Task: estimate the SevenNet-0 (machine-learned potential) result for Mn2FeNi9 (P4/mmm).
Answer: c44 76.33 GPa